Computed values

Crystal & System & Theory & Remark & IR intensity per cell with the field normal to the surface [km/mol] \\
\hline
otherwise H-terminated Si(001)-2×1 & band of the antisymmetric Si-H stretch of SiH3 bonded to Si (2 modes per cell) at the reacting site after the step SiH3CH3(g) → SiH3* + CH3* (at the two atoms of one dimer (bare Si and bare Si)), 2.4 nm² surface cell & rev-vdW-DF2 & not checked against measurements; the product may have lower forms & 1.5 \\
a-SiO2 (4.1 OH/nm²) & band of the Mo-Cl stretch of Cl bonded to Mo (one mode per cell) at the reacting site before the step O-H* + (O)2MoCl3* → (O)3MoCl2* + HCl (earlier: MoCl5 binds at O-H and loses Cl as HCl, then the grafted group loses Cl as HCl to another O-H), 1.5 nm² surface cell & r2SCAN+rVV10 & not checked against measurements; one small patch, and a learned potential made the glass; noisy force constants; less sure, as it couples to atoms that were held & 43 \\
β-Si3N4(0001) functionalized with NH2 at 6.0/nm² and NH at 6.0/nm² & band of the N-H stretch of weakly hydrogen-bonded NH bonded to two Si (one mode per cell) at the reacting site after the step N-H* + HfCl4 → N-HfCl3* + HCl, 1.5 nm² surface cell & r2SCAN+rVV10 & not checked against measurements; the product may have lower forms & 13 \\
hydroxylated α-Al2O3(0001), with 15.3 bridging OH per nm² & band of the Hf-Cl stretch of Cl bonded to Hf (one mode per cell) at the reacting site before the step O-H* + (O)2HfCl2* → (O)3HfCl* + HCl (earlier: HfCl4 binds at O-H and loses Cl as HCl, then the grafted group loses Cl as HCl to another O-H), 1.4 nm² cell & rev-vdW-DF2 & not checked against measurements; less sure, as it couples to atoms that were held & 15 \\